Relaxed structures from a DFT study of interstitial B at the metastable form of the coincidence interface of C54 TiSi2(001) with N-terminated TiN(111)

They can include metastable forms and reference structures, such as a clean host or a free molecule. Learned potentials proposed many of the starting structures, and made any amorphous part.

A slab (N76Si80Ti97, net moment 0.6 μB), relaxed in r2SCAN with the first 59 atoms held:
253
Lattice="11.873 4.1324 0 2.3153 12.3972 0 0 0 33.23" pbc="T T F"
Ti 6.681 12.847 12.448
Ti 1.513 0.639 12.522
Ti 5.979 2.877 12.541
Ti 7.616 5.262 12.514
Ti 4.733 5.464 12.549
Ti 12.098 7.407 12.549
Ti 9.21 7.651 12.517
Ti 6.356 7.856 12.505
Ti 3.435 8.077 12.505
Ti 7.928 10.238 12.548
Ti 5.11 10.427 12.481
Ti 3.102 3.053 12.57
Ti 10.534 5.026 12.566
Ti 1.791 5.681 12.616
Ti 10.799 10.035 12.579
Ti 2.23 10.663 12.608
Ti 12.423 12.433 12.615
Ti 9.538 12.677 12.582
Ti 11.206 15.053 12.567
N 4.486 2.087 13.59
N 1.609 2.26 13.645
N 10.602 6.675 13.614
N 7.726 6.929 13.596
N 1.984 7.333 13.628
N 6.113 4.529 13.705
N 6.452 9.472 13.668
N 5.291 12.108 13.702
N 9.004 4.4 13.827
N 9.258 9.31 13.815
N 3.703 9.65 13.781
N 10.833 11.763 13.75
N 7.948 11.984 13.769
N 2.391 12.278 13.806
N 9.711 14.342 13.759
N 12.093 9.033 13.856
N 12.606 14.183 13.867
N 3.217 4.712 14.22
N 4.814 7.095 14.188
Si 4.128 8.533 15.147
Ti 4.155 11.219 15.131
Si 6.618 12.36 15.052
Ti 9.077 11.016 15.167
Si 8.97 5.514 15.3
Ti 6.744 7.011 15.324
Ti 11.276 15.274 15.314
Si 1.839 1.852 15.378
Ti 4.311 2.91 15.352
Si 6.627 4.293 15.409
Si 4.253 5.746 15.351
Ti 11.431 7.12 15.373
Si 9.136 8.355 15.383
Si 6.536 9.832 15.397
Si 11.361 12.067 15.446
Si 13.204 13.62 15.448
Si 9.004 14.188 15.393
Si 11.645 4.557 15.455
Ti 1.834 7.019 15.526
Si 11.561 9.672 15.485
Si 1.997 4.238 15.583
N 4.492 2.131 6.512
N 1.606 2.35 6.52
N 8.991 4.295 6.523
N 6.107 4.516 6.523
N 3.222 4.738 6.53
N 10.604 6.695 6.522
N 7.722 6.906 6.512
N 4.834 7.121 6.518
N 1.954 7.342 6.543
N 12.217 9.093 6.538
N 9.342 9.304 6.518
N 6.456 9.517 6.503
N 3.566 9.732 6.517
N 10.96 11.694 6.539
N 8.079 11.915 6.509
N 5.188 12.133 6.5
N 2.306 12.348 6.519
N 12.568 14.083 6.536
N 9.697 14.304 6.526
Ti 2.987 1.401 7.331
Ti 11.981 5.747 7.349
Ti 9.1 5.964 7.343
Ti 6.218 6.186 7.342
Ti 7.836 8.576 7.332
Ti 4.951 8.792 7.333
Ti 9.45 10.969 7.347
Ti 6.569 11.188 7.317
Ti 3.688 11.401 7.332
Ti 8.185 13.583 7.337
Ti 7.484 3.575 7.351
Ti 4.6 3.794 7.351
Ti 1.721 4.011 7.361
Ti 3.334 6.402 7.363
Ti 10.717 8.356 7.354
Ti 2.071 9.008 7.37
Ti 12.329 10.752 7.383
Ti 11.067 13.358 7.368
Ti 12.682 15.75 7.356
N 1.493 0.676 8.874
N 5.998 2.849 8.875
N 3.106 3.077 8.881
N 10.494 5.024 8.886
N 7.62 5.236 8.879
N 4.72 5.457 8.894
N 1.838 5.677 8.906
N 12.101 7.426 8.885
N 9.222 7.636 8.881
N 6.335 7.842 8.867
N 3.453 8.063 8.886
N 10.834 10.031 8.91
N 7.962 10.245 8.867
N 5.069 10.464 8.858
N 2.19 10.673 8.89
N 12.447 12.419 8.912
N 9.579 12.639 8.892
N 6.693 12.862 8.865
N 11.199 15.027 8.9
Ti 4.495 2.157 10.019
Ti 1.605 2.348 10.043
Ti 9 4.295 10.035
Ti 10.61 6.686 10.038
Ti 7.711 6.892 10.023
Ti 4.83 7.116 10.024
Ti 9.339 9.3 10.03
Ti 6.451 9.513 10.016
Ti 3.571 9.724 10.035
Ti 8.079 11.912 10.008
Ti 5.183 12.124 9.986
Ti 9.697 14.315 10.037
Ti 6.108 4.52 10.07
Ti 3.228 4.74 10.069
Ti 1.955 7.325 10.096
Ti 12.222 9.089 10.064
Ti 10.96 11.698 10.091
Ti 2.311 12.333 10.059
Ti 12.584 14.076 10.069
N 6.578 11.177 11.228
N 2.993 1.411 11.26
N 7.504 3.576 11.299
N 4.599 3.806 11.309
N 1.727 4.014 11.32
N 12.001 5.738 11.29
N 9.12 5.966 11.294
N 6.207 6.178 11.291
N 3.331 6.391 11.328
N 10.719 8.375 11.299
N 7.827 8.576 11.267
N 4.96 8.773 11.255
N 2.069 9.005 11.328
N 9.433 10.983 11.323
N 3.706 11.385 11.295
N 11.063 13.375 11.332
N 8.193 13.595 11.264
N 12.706 15.745 11.328
N 12.322 10.753 11.353
Ti 3.026 9.07 17.397
Ti 7.82 9.082 17.428
Si 7.789 11.817 17.404
Ti 10.168 13.199 17.43
Ti 5.479 13.252 17.381
Si 7.793 3.544 17.534
Ti 5.462 4.998 17.485
Ti 10.217 4.956 17.462
Si 7.914 6.388 17.539
Si 5.428 7.722 17.5
Si 10.205 10.454 17.542
Si 5.453 10.574 17.479
Si 3.006 11.786 17.482
Si 12.571 14.675 17.518
Si 0.788 2.263 17.622
Si 5.504 2.252 17.577
Si 3.122 3.59 17.596
Si 3.15 6.342 17.567
Si 10.19 7.66 17.575
Ti 12.629 9.086 17.65
Si 12.511 11.762 17.691
Si 3.136 2.18 19.65
Si 10.191 3.579 19.639
Ti 7.842 4.961 19.64
Si 3.03 7.733 19.648
Si 7.8 7.719 19.617
Ti 5.44 9.117 19.624
Si 3.115 10.476 19.63
Si 7.854 10.51 19.571
Si 5.396 11.852 19.596
Ti 7.81 13.207 19.628
Si 10.209 14.605 19.627
Ti 0.727 0.798 19.677
Si 0.712 3.542 19.738
Si 5.454 3.578 19.666
Ti 3.106 4.978 19.699
Si 10.266 6.324 19.656
Si 5.511 6.38 19.651
Ti 10.223 9.076 19.677
Si 10.122 11.837 19.663
Ti 12.561 13.252 19.667
Si 12.604 10.491 19.75
Si 9.081 4.274 21.715
Ti 9.026 7.048 21.729
Si 8.958 9.781 21.705
Ti 6.622 11.141 21.728
Si 4.316 1.53 21.774
Ti 1.942 2.884 21.818
Ti 6.69 2.901 21.791
Si 4.324 4.289 21.819
Si 6.634 5.603 21.792
Si 1.883 5.673 21.82
Ti 4.255 7.029 21.78
Si 1.891 8.438 21.84
Si 6.669 8.412 21.783
Si 4.214 9.78 21.79
Ti 11.351 11.16 21.835
Si 4.297 12.527 21.796
Si 11.317 13.894 21.784
Ti 13.757 15.31 21.772
Si 11.398 5.636 21.868
Si 11.407 8.403 21.865
Si 9.001 12.674 21.916
Si 9.044 5.664 23.745
Ti 9.027 11.058 23.841
Si 6.751 12.563 23.806
Si 1.812 4.358 23.894
Si 4.415 5.654 23.883
Si 4.404 8.375 23.884
Si 8.825 8.495 23.867
Si 11.551 9.725 23.915
Si 6.666 9.798 23.936
Si 13.642 13.996 23.905
Ti 11.451 15.327 23.881
Si 1.857 1.384 23.953
Ti 4.137 2.952 23.974
Si 6.742 4.147 23.975
Si 11.436 4.322 24.02
Ti 6.68 6.98 23.97
Ti 1.902 7.055 23.993
Ti 4.319 11.161 23.986
Si 11.207 12.586 23.951
Ti 11.393 7.037 24.078
Ti 8.79 13.954 24.855
Si 3.021 8.954 25.711
Si 10.113 9.453 25.741
Si 3.119 5.157 25.825
Si 1.971 2.966 25.896
Ti 9.734 4.84 25.883
Si 9.155 7.248 25.874
Ti 5.739 5.071 26.031
Si 7.752 11.806 25.978
Ti 5.662 13.226 25.975
Ti 12.077 13.724 25.964
Si 5.41 7.926 26.107
Si 5.72 10.441 26.069
Si 10.18 11.906 26.134
Si 7.818 3.278 26.183
Si 4.509 2.959 26.593

A slab (N76Si80Ti97), relaxed in r2SCAN with the first 59 atoms held:
253
Lattice="11.873 4.1324 0 2.3153 12.3972 0 0 0 33.23" pbc="T T F"
Ti 6.681 12.847 12.448
Ti 1.513 0.639 12.522
Ti 5.979 2.877 12.541
Ti 7.616 5.262 12.514
Ti 4.733 5.464 12.549
Ti 12.098 7.407 12.549
Ti 9.21 7.651 12.517
Ti 6.356 7.856 12.505
Ti 3.435 8.077 12.505
Ti 7.928 10.238 12.548
Ti 5.11 10.427 12.481
Ti 3.102 3.053 12.57
Ti 10.534 5.026 12.566
Ti 1.791 5.681 12.616
Ti 10.799 10.035 12.579
Ti 2.23 10.663 12.608
Ti 12.423 12.433 12.615
Ti 9.538 12.677 12.582
Ti 11.206 15.053 12.567
N 4.486 2.087 13.59
N 1.609 2.26 13.645
N 10.602 6.675 13.614
N 7.726 6.929 13.596
N 1.984 7.333 13.628
N 6.113 4.529 13.705
N 6.452 9.472 13.668
N 5.291 12.108 13.702
N 9.004 4.4 13.827
N 9.258 9.31 13.815
N 3.703 9.65 13.781
N 10.833 11.763 13.75
N 7.948 11.984 13.769
N 2.391 12.278 13.806
N 9.711 14.342 13.759
N 12.093 9.033 13.856
N 12.606 14.183 13.867
N 3.217 4.712 14.22
N 4.814 7.095 14.188
Si 4.128 8.533 15.147
Ti 4.155 11.219 15.131
Si 6.618 12.36 15.052
Ti 9.077 11.016 15.167
Si 8.97 5.514 15.3
Ti 6.744 7.011 15.324
Ti 11.276 15.274 15.314
Si 1.839 1.852 15.378
Ti 4.311 2.91 15.352
Si 6.627 4.293 15.409
Si 4.253 5.746 15.351
Ti 11.431 7.12 15.373
Si 9.136 8.355 15.383
Si 6.536 9.832 15.397
Si 11.361 12.067 15.446
Si 13.204 13.62 15.448
Si 9.004 14.188 15.393
Si 11.645 4.557 15.455
Ti 1.834 7.019 15.526
Si 11.561 9.672 15.485
Si 1.997 4.238 15.583
N 4.492 2.131 6.512
N 1.606 2.35 6.519
N 8.991 4.295 6.523
N 6.107 4.516 6.523
N 3.222 4.738 6.53
N 10.604 6.695 6.521
N 7.722 6.906 6.512
N 4.834 7.121 6.518
N 1.954 7.342 6.542
N 12.217 9.093 6.538
N 9.342 9.304 6.518
N 6.456 9.517 6.503
N 3.566 9.732 6.517
N 10.96 11.694 6.539
N 8.079 11.915 6.509
N 5.188 12.133 6.5
N 2.307 12.348 6.519
N 12.568 14.083 6.536
N 9.697 14.304 6.526
Ti 2.987 1.401 7.331
Ti 11.981 5.747 7.349
Ti 9.1 5.964 7.343
Ti 6.218 6.186 7.341
Ti 7.836 8.576 7.332
Ti 4.951 8.792 7.333
Ti 9.45 10.969 7.347
Ti 6.569 11.188 7.317
Ti 3.688 11.401 7.332
Ti 8.185 13.583 7.337
Ti 7.484 3.576 7.351
Ti 4.6 3.794 7.351
Ti 1.721 4.011 7.361
Ti 3.334 6.402 7.363
Ti 10.717 8.356 7.354
Ti 2.071 9.008 7.37
Ti 12.33 10.751 7.383
Ti 11.067 13.358 7.368
Ti 12.682 15.75 7.355
N 1.493 0.676 8.874
N 5.998 2.849 8.875
N 3.106 3.077 8.881
N 10.495 5.024 8.886
N 7.621 5.236 8.879
N 4.72 5.457 8.894
N 1.838 5.677 8.906
N 12.101 7.426 8.885
N 9.222 7.636 8.881
N 6.335 7.842 8.867
N 3.453 8.063 8.886
N 10.834 10.031 8.91
N 7.962 10.245 8.867
N 5.069 10.464 8.857
N 2.19 10.673 8.889
N 12.447 12.419 8.912
N 9.58 12.639 8.891
N 6.693 12.862 8.865
N 11.199 15.027 8.9
Ti 4.495 2.158 10.019
Ti 1.605 2.348 10.042
Ti 9 4.295 10.034
Ti 10.61 6.686 10.038
Ti 7.712 6.893 10.024
Ti 4.83 7.116 10.023
Ti 9.339 9.3 10.03
Ti 6.451 9.513 10.017
Ti 3.571 9.724 10.035
Ti 8.079 11.912 10.008
Ti 5.183 12.124 9.986
Ti 9.698 14.315 10.037
Ti 6.108 4.52 10.069
Ti 3.227 4.74 10.069
Ti 1.955 7.325 10.095
Ti 12.222 9.089 10.064
Ti 10.96 11.697 10.091
Ti 2.311 12.333 10.059
Ti 12.584 14.076 10.069
N 6.578 11.177 11.228
N 2.992 1.411 11.259
N 7.504 3.576 11.299
N 4.599 3.806 11.309
N 1.727 4.014 11.32
N 12.001 5.738 11.29
N 9.12 5.966 11.294
N 6.206 6.178 11.291
N 3.331 6.391 11.327
N 10.719 8.375 11.298
N 7.827 8.576 11.267
N 4.96 8.772 11.255
N 2.069 9.005 11.328
N 9.433 10.984 11.322
N 3.706 11.385 11.294
N 11.063 13.374 11.332
N 8.193 13.595 11.263
N 12.707 15.745 11.327
N 12.322 10.753 11.353
Ti 3.023 9.07 17.395
Ti 7.819 9.078 17.426
Si 7.784 11.804 17.402
Ti 10.164 13.186 17.43
Ti 5.476 13.256 17.384
Si 7.791 3.538 17.52
Ti 5.46 4.997 17.474
Ti 10.215 4.958 17.467
Si 7.92 6.385 17.531
Si 5.423 7.73 17.48
Si 10.21 10.431 17.543
Si 5.449 10.577 17.471
Si 3.002 11.791 17.484
Si 12.573 14.674 17.525
Si 0.79 2.268 17.637
Si 5.497 2.251 17.567
Si 3.117 3.591 17.601
Si 3.144 6.339 17.573
Si 10.189 7.669 17.592
Ti 12.631 9.085 17.662
Si 12.506 11.764 17.7
Si 5.418 3.589 19.629
Si 10.167 3.577 19.645
Ti 7.843 4.956 19.622
Si 5.493 6.389 19.612
Si 7.825 7.705 19.611
Ti 5.442 9.118 19.604
Si 3.097 10.483 19.622
Si 7.88 10.493 19.579
Si 5.383 11.856 19.584
Ti 7.809 13.193 19.611
Si 10.227 14.583 19.605
Ti 0.715 0.8 19.695
Si 3.11 2.195 19.668
Ti 3.103 4.977 19.715
Si 10.272 6.337 19.673
Si 3.028 7.733 19.654
Ti 10.225 9.084 19.714
Si 10.123 11.819 19.674
Ti 12.545 13.252 19.69
Si 0.702 3.54 19.775
Si 12.604 10.492 19.765
Ti 6.653 2.845 21.673
Si 9.056 4.305 21.729
Si 6.624 5.644 21.714
Si 6.673 8.378 21.718
Ti 6.59 11.109 21.698
Si 1.878 5.683 21.848
Ti 4.271 6.998 21.768
Ti 9.035 7.039 21.771
Si 1.906 8.458 21.835
Si 4.224 9.78 21.769
Si 8.97 9.773 21.809
Si 4.29 12.514 21.804
Si 6.63 13.896 21.752
Ti 13.738 15.326 21.771
Ti 1.938 2.897 21.896
Si 4.322 4.304 21.879
Si 11.396 5.638 21.909
Si 11.418 8.443 21.927
Ti 11.366 11.175 21.851
Si 8.951 12.543 21.861
Si 11.253 13.897 21.857
Si 6.645 4.188 23.656
Si 4.28 8.364 23.788
Si 6.75 9.698 23.793
Si 6.848 12.534 23.765
Si 9.049 5.673 23.867
Ti 6.565 7.002 23.922
Si 8.812 8.337 23.919
Si 13.687 14.067 23.896
Ti 11.473 15.392 23.933
Si 1.946 1.319 23.977
Ti 4.266 2.849 23.961
Si 1.987 4.473 24.025
Ti 1.942 7.114 23.998
Si 11.57 9.796 23.998
Ti 4.377 11.115 23.968
Si 11.5 4.333 24.079
Ti 11.477 7.069 24.091
Ti 8.996 11.015 24.098
Si 11.454 12.458 24.052
Si 4.287 5.562 24.155
Ti 9.161 13.914 24.183
Si 10.179 8.852 25.737
Si 3.083 9.017 25.699
Si 5.59 8.793 25.787
Si 1.883 2.872 25.873
Ti 6.245 4.82 25.905
Si 8.214 6.704 25.912
Si 6.79 10.926 25.932
Ti 5.935 13.374 25.924
Ti 9.739 4.657 25.992
Ti 12.358 13.705 25.995
Si 10.161 12.454 26.145
Si 5.627 2.33 26.413
Si 8.019 2.84 26.356
Si 3.886 3.956 26.405
Si 8.975 10.552 26.882

A slab (BN76Si80Ti97, net moment 0.5 μB), relaxed in r2SCAN with the first 59 atoms held:
254
Lattice="11.873 4.1324 0 2.3153 12.3972 0 0 0 33.23" pbc="T T F"
Ti 6.681 12.847 12.448
Ti 1.513 0.639 12.522
Ti 5.979 2.877 12.541
Ti 7.616 5.262 12.514
Ti 4.733 5.464 12.549
Ti 12.098 7.407 12.549
Ti 9.21 7.651 12.517
Ti 6.356 7.856 12.505
Ti 3.435 8.077 12.505
Ti 7.928 10.238 12.548
Ti 5.11 10.427 12.481
Ti 3.102 3.053 12.57
Ti 10.534 5.026 12.566
Ti 1.791 5.681 12.616
Ti 10.799 10.035 12.579
Ti 2.23 10.663 12.608
Ti 12.423 12.433 12.615
Ti 9.538 12.677 12.582
Ti 11.206 15.053 12.567
N 4.486 2.087 13.59
N 1.609 2.26 13.645
N 10.602 6.675 13.614
N 7.726 6.929 13.596
N 1.984 7.333 13.628
N 6.113 4.529 13.705
N 6.452 9.472 13.668
N 5.291 12.108 13.702
N 9.004 4.4 13.827
N 9.258 9.31 13.815
N 3.703 9.65 13.781
N 10.833 11.763 13.75
N 7.948 11.984 13.769
N 2.391 12.278 13.806
N 9.711 14.342 13.759
N 12.093 9.033 13.856
N 12.606 14.183 13.867
N 3.217 4.712 14.22
N 4.814 7.095 14.188
Si 4.128 8.533 15.147
Ti 4.155 11.219 15.131
Si 6.618 12.36 15.052
Ti 9.077 11.016 15.167
Si 8.97 5.514 15.3
Ti 6.744 7.011 15.324
Ti 11.276 15.274 15.314
Si 1.839 1.852 15.378
Ti 4.311 2.91 15.352
Si 6.627 4.293 15.409
Si 4.253 5.746 15.351
Ti 11.431 7.12 15.373
Si 9.136 8.355 15.383
Si 6.536 9.832 15.397
Si 11.361 12.067 15.446
Si 13.204 13.62 15.448
Si 9.004 14.188 15.393
Si 11.645 4.557 15.455
Ti 1.834 7.019 15.526
Si 11.561 9.672 15.485
Si 1.997 4.238 15.583
N 4.492 2.131 6.512
N 1.606 2.35 6.52
N 8.991 4.295 6.523
N 6.107 4.516 6.523
N 3.222 4.738 6.53
N 10.604 6.695 6.522
N 7.722 6.906 6.512
N 4.834 7.121 6.518
N 1.954 7.342 6.543
N 12.217 9.093 6.538
N 9.342 9.304 6.518
N 6.456 9.517 6.503
N 3.566 9.732 6.517
N 10.96 11.694 6.539
N 8.079 11.915 6.509
N 5.188 12.133 6.5
N 2.307 12.348 6.519
N 12.568 14.083 6.536
N 9.697 14.304 6.526
Ti 2.987 1.401 7.331
Ti 11.981 5.747 7.35
Ti 9.1 5.964 7.343
Ti 6.218 6.186 7.342
Ti 7.836 8.576 7.332
Ti 4.951 8.792 7.333
Ti 9.45 10.969 7.347
Ti 6.569 11.188 7.318
Ti 3.688 11.401 7.332
Ti 8.185 13.583 7.337
Ti 7.484 3.576 7.351
Ti 4.6 3.794 7.351
Ti 1.721 4.011 7.361
Ti 3.334 6.402 7.363
Ti 10.717 8.356 7.354
Ti 2.071 9.008 7.37
Ti 12.33 10.752 7.383
Ti 11.067 13.358 7.368
Ti 12.682 15.75 7.356
N 1.493 0.676 8.874
N 5.998 2.849 8.876
N 3.106 3.077 8.881
N 10.495 5.024 8.887
N 7.62 5.236 8.88
N 4.72 5.457 8.894
N 1.838 5.677 8.906
N 12.101 7.426 8.886
N 9.222 7.636 8.881
N 6.335 7.842 8.867
N 3.453 8.063 8.886
N 10.834 10.031 8.911
N 7.962 10.245 8.868
N 5.07 10.464 8.858
N 2.19 10.673 8.89
N 12.447 12.419 8.912
N 9.58 12.639 8.891
N 6.693 12.862 8.865
N 11.2 15.027 8.9
Ti 4.495 2.157 10.019
Ti 1.605 2.348 10.043
Ti 9 4.295 10.035
Ti 10.61 6.686 10.038
Ti 7.711 6.893 10.024
Ti 4.83 7.116 10.023
Ti 9.339 9.3 10.03
Ti 6.451 9.513 10.016
Ti 3.571 9.724 10.036
Ti 8.079 11.912 10.008
Ti 5.183 12.124 9.986
Ti 9.697 14.315 10.037
Ti 6.108 4.52 10.07
Ti 3.227 4.74 10.069
Ti 1.956 7.326 10.096
Ti 12.222 9.089 10.064
Ti 10.96 11.697 10.091
Ti 2.311 12.333 10.06
Ti 12.584 14.076 10.069
N 6.578 11.177 11.229
N 2.993 1.411 11.26
N 7.504 3.575 11.299
N 4.599 3.806 11.309
N 1.727 4.014 11.32
N 12.001 5.738 11.29
N 9.12 5.966 11.294
N 6.206 6.178 11.291
N 3.331 6.391 11.328
N 10.719 8.375 11.299
N 7.827 8.576 11.268
N 4.96 8.772 11.256
N 2.069 9.005 11.328
N 9.433 10.984 11.323
N 3.706 11.385 11.295
N 11.063 13.375 11.332
N 8.192 13.595 11.264
N 12.706 15.745 11.328
N 12.322 10.753 11.353
Ti 3.027 9.061 17.382
Ti 7.817 9.076 17.445
Si 7.786 11.809 17.426
Ti 5.474 13.248 17.376
Ti 10.165 13.196 17.428
Si 7.788 3.544 17.535
Ti 5.462 4.993 17.48
Ti 10.214 4.96 17.463
Si 5.427 7.715 17.498
Si 10.208 10.433 17.538
Si 5.456 10.571 17.481
Si 3.007 11.779 17.46
Si 12.57 14.676 17.522
Si 5.504 2.239 17.576
Si 0.785 2.278 17.611
Si 3.119 3.588 17.596
Si 3.153 6.333 17.561
Si 7.914 6.384 17.559
Si 10.185 7.673 17.583
Ti 12.63 9.094 17.643
Si 12.511 11.768 17.691
Ti 0.726 0.794 19.628
Si 3.13 2.187 19.649
Si 5.429 3.57 19.649
Si 10.149 3.595 19.645
Si 5.519 6.374 19.639
Si 3.05 7.728 19.626
Ti 5.464 9.106 19.62
Si 3.131 10.463 19.58
Si 7.862 10.493 19.609
Si 10.146 11.821 19.636
Si 5.402 11.851 19.594
Si 10.223 14.592 19.625
Si 0.693 3.552 19.727
Ti 7.837 4.946 19.665
Ti 3.104 4.973 19.704
Si 10.228 6.347 19.659
Si 7.813 7.698 19.666
Ti 10.207 9.09 19.705
Si 12.606 10.488 19.747
Ti 7.799 13.209 19.653
Ti 12.565 13.251 19.68
Ti 6.678 2.879 21.736
Si 11.404 5.681 21.741
Si 4.234 9.774 21.735
Ti 13.757 15.284 21.678
Si 4.247 1.496 21.827
Ti 1.917 2.881 21.814
Si 4.3 4.233 21.838
Si 9.07 4.298 21.812
Si 6.634 5.617 21.802
Si 1.883 5.665 21.825
Ti 4.254 7.003 21.76
Ti 9.035 7.03 21.835
Si 1.907 8.413 21.822
Si 6.679 8.419 21.806
Si 8.967 9.764 21.834
Ti 6.614 11.153 21.754
Ti 11.363 11.179 21.825
Si 4.277 12.553 21.762
Si 9.037 12.553 21.802
Si 11.319 13.888 21.834
Si 11.401 8.462 21.856
Si 11.421 4.258 23.703
Si 4.432 8.39 23.814
Si 13.651 14.039 23.826
Si 6.502 4.168 23.869
Si 1.797 4.338 23.893
Si 4.342 5.67 23.881
Ti 4.234 11.161 23.906
Si 6.647 12.488 23.902
Si 8.771 13.928 23.934
Si 1.801 1.379 23.997
Si 9.173 5.66 24.025
Ti 6.693 6.947 23.972
Ti 1.982 7.071 24.02
Ti 11.435 7.087 23.958
Si 8.836 8.455 24.012
Si 6.646 9.762 24.01
Si 11.623 9.812 23.957
Ti 8.999 11.157 23.99
Si 11.593 12.483 23.991
Ti 11.331 15.326 23.989
Ti 4.176 2.902 24.1
B 7.814 4.755 25.274
Si 3.242 9.269 25.679
Si 10.146 9.465 25.73
Si 10.055 12.918 25.68
Si 2.966 5.048 25.846
Ti 11.399 5.208 25.902
Si 1.647 2.807 25.955
Ti 5.55 5.256 26.014
Si 5.459 7.987 26.038
Si 5.581 10.529 26.048
Ti 5.622 13.207 26.022
Ti 12.483 13.83 26.004
Si 9.825 7.189 26.118
Ti 6.853 2.871 26.159
Si 9.201 3.805 26.547
Si 4.294 3.111 26.749
